1. TiCu2S3 (#12): r²SCAN pressure coefficient of the band gap dE_g/dP -16.5 meV/GPa, theoretical volume deformation potential of the band gap aV 0.98 eV, theoretical change in the smallest direct energy gap per unit volumetric strain 0.68 eV, B 59.3 GPa
2. KNiSe2O8 (#2): r²SCAN+U pressure coefficient of the band gap dE_g/dP 27.3 meV/GPa, theoretical volume deformation potential of the band gap aV -0.73 eV, theoretical change in the smallest direct energy gap per unit volumetric strain -0.68 eV, slope of ln(magnetic moment) vs. ln(volume) 0.84, B 26.7 GPa